Calculated properties

Calculations on GaN with an amorphous Al$_{0.7}$B$_{0.3}$O$_{0.6}$N$_{0.6}$ overlayer with r2SCAN (remark: a learned potential made the glass) yield a gate insulator density ρ$_{ins}$ of 2.62 g/cm³ and an electronic contribution to the insulator's dielectric constant of 3.17.